Computed values

Formula; Symmetry; Method; Result
MgIn₂SeS₃; P4₁, tetragonal; an optimally tuned hybrid (PBE-based, with a spin-orbit correction); computed difference between the minimum direct gap and the fundamental gap with the optimally tuned hybrid functional 0.00 eV
Na₂Pb₂TeSe₂; R3̄m, rhombohedral; an optimally tuned hybrid (PBE-based, with a spin-orbit correction); computed difference between the minimum direct gap and the fundamental gap with the optimally tuned hybrid functional 0.00 eV
CdBe₄Te₅; P2₁, monoclinic; an optimally tuned hybrid (PBE-based, with a spin-orbit correction); computed difference between the minimum direct gap and the fundamental gap with the optimally tuned hybrid functional 0.34 eV
Al5As3S3; Pna21; an optimally tuned hybrid (PBE-based, with a spin-orbit correction); computed difference between the minimum direct gap and the fundamental gap with the optimally tuned hybrid functional 0.00 eV
NaCl-type MgSe; -; an optimally tuned hybrid (PBE-based, with a spin-orbit correction); computed difference between the minimum direct gap and the fundamental gap with the optimally tuned hybrid functional 0.94 eV
K2Sn2O3; I213; an optimally tuned hybrid (PBE-based, with a spin-orbit correction); computed difference between the minimum direct gap and the fundamental gap with the optimally tuned hybrid functional 0.02 eV
Na₆(BO₄)(BO₃); P1̄, triclinic; an optimally tuned hybrid (PBE-based); "computed difference between the minimum direct gap and the fundamental gap with the optimally tuned hybrid functional 0.13 eV; tuned fraction of short-range exact exchange 41.8 %; spatial spread of the Wannier orbital on which the hybrid functional is tuned 1.72 Å²"
AcWO4Cl; C2/m; an optimally tuned hybrid (PBE-based, with a spin-orbit correction); computed difference between the minimum direct gap and the fundamental gap with the optimally tuned hybrid functional 0.32 eV
Mg₃SiTe; R3̄m, rhombohedral; an optimally tuned hybrid (PBE-based, with a spin-orbit correction); computed difference between the minimum direct gap and the fundamental gap with the optimally tuned hybrid functional 0.76 eV
CsAlO(TeO₃); Cmc2₁, orthorhombic; an optimally tuned hybrid (PBE-based, with a spin-orbit correction); computed difference between the minimum direct gap and the fundamental gap with the optimally tuned hybrid functional 0.00 eV
Ir₂Si₃S₃; R3̄, rhombohedral; an optimally tuned hybrid (PBE-based, with a spin-orbit correction); computed difference between the minimum direct gap and the fundamental gap with the optimally tuned hybrid functional 0.32 eV
Sr₅(AsO₄)₃F; P6₃/m, hexagonal; an optimally tuned hybrid (PBE-based, with a spin-orbit correction); computed difference between the minimum direct gap and the fundamental gap with the optimally tuned hybrid functional 0.03 eV
AsON; I2₁2₁2₁, orthorhombic; an optimally tuned hybrid (PBE-based, with a spin-orbit correction); computed difference between the minimum direct gap and the fundamental gap with the optimally tuned hybrid functional 0.83 eV
Na₅Au₃Hf₄O₁₂; C2/m, monoclinic; an optimally tuned hybrid (PBE-based, with a spin-orbit correction); computed difference between the minimum direct gap and the fundamental gap with the optimally tuned hybrid functional 0.00 eV
AlP; P2/m, monoclinic; an optimally tuned hybrid (PBE-based); "computed difference between the minimum direct gap and the fundamental gap with the optimally tuned hybrid functional 0.10 eV; tuned fraction of short-range exact exchange 31.4 %; spatial spread of the Wannier orbital on which the hybrid functional is tuned 2.82 Å²"
Li₃Ag₂AuGa₄Al₂O₁₂; C2/m, monoclinic; an optimally tuned hybrid (PBE-based, with a spin-orbit correction); computed difference between the minimum direct gap and the fundamental gap with the optimally tuned hybrid functional 0.72 eV
Rb₂TiO₃; Cmce, orthorhombic; an optimally tuned hybrid (PBE-based, with a spin-orbit correction); computed difference between the minimum direct gap and the fundamental gap with the optimally tuned hybrid functional 0.02 eV
CaMgTe2; R-3m; an optimally tuned hybrid (PBE-based, with a spin-orbit correction); computed difference between the minimum direct gap and the fundamental gap with the optimally tuned hybrid functional 0.90 eV
CdCl2; R-3m; an optimally tuned hybrid (PBE-based, with a spin-orbit correction); computed difference between the minimum direct gap and the fundamental gap with the optimally tuned hybrid functional 0.19 eV
PbBe₄TiO₇; F4̄3m, cubic; an optimally tuned hybrid (PBE-based, with a spin-orbit correction); computed difference between the minimum direct gap and the fundamental gap with the optimally tuned hybrid functional 0.05 eV
NaTeOF₅; P1, triclinic; an optimally tuned hybrid (PBE-based, with a spin-orbit correction); computed difference between the minimum direct gap and the fundamental gap with the optimally tuned hybrid functional 0.00 eV
CdF₂; P4₂/mnm, tetragonal; an optimally tuned hybrid (PBE-based, with a spin-orbit correction); computed difference between the minimum direct gap and the fundamental gap with the optimally tuned hybrid functional 0.00 eV
CuMg₄V₃O₁₂; I4̄2d, tetragonal; an optimally tuned hybrid (PBE-based, with a spin-orbit correction); computed difference between the minimum direct gap and the fundamental gap with the optimally tuned hybrid functional 0.04 eV
ThTaN3; Pnma; an optimally tuned hybrid (PBE-based, with a spin-orbit correction); computed difference between the minimum direct gap and the fundamental gap with the optimally tuned hybrid functional 0.00 eV